Computed values

Within r2SCAN, ordered LaMo0.5W0.5N3 (space group Pm) (remark: doubtful: the cell and its end members may not have kept one structure) is found to have a LaWN3–LaMoN3 mixing energy (Pmc21 endmembers as reference) of 2.567 meV/atom.

Within r2SCAN, BaPtZn (space group P63/mmc) (+1% uniaxial strain along [11-20]) is found to have a V/N of 26.1 Å³ per atom.

V5Mo (space group P-3m1) (-1.2% biaxial strain in the (0001) plane) was studied in HISS (remark: doubtful: it relaxed to a cell whose proportions differ from the given one's by over 8%; without LO-TO splitting), where its highest optical phonon frequency at Γ equals 311 cm-1.

Within PBEsol+D3(BJ), BaHfSb2O8 (space group P-3m1) is found to have a calculated energy gap of 2.58 eV.

Within optPBE-vdW, 2H-chromium disulfide is found to have a V/N of 17.1 Å³ per atom.

Within PBEsol, barium hexafluorostannate (space group Fm-3m) is found to have a V/N of 23.4 Å³ per atom.

Sc3CoRuNi (space group I4/mmm) was studied in HSE06, where its formation energy from the elements equals -0.53 eV/atom.

Within PBEsol, SrIrO6I (space group P312) is found to have a softest optical mode frequency at q = 0 (negative if unstable) of 121.1 cm-1.

orthorhombic cesium lead bromide (+1.6% uniaxial strain along [001], other dimensions held) was studied in LDA, where its elastic strain energy equals 0.912 meV/atom and its uniaxial normal stress (compression negative) equals 0.516 GPa.

Y3Pd2Zn (space group P4/mmm) was studied in r2SCAN+SOC, where its electronic DOS in a window of about ±0.2 eV centered on the Fermi energy equals 0.606 states/eV per atom.

YAu5As (space group P4/mmm) was studied in revTPSS (remark: doubtful: it includes the strain energy of another functional's geometry), where its formation energy from the elements equals -0.22 eV/atom.

Within PET-MAD-S 1.6 (machine-learned potential), GaAl3N3Sb (space group Cm) (remark: without LO-TO splitting) is found to have a highest optical phonon frequency at Γ of 872 cm-1.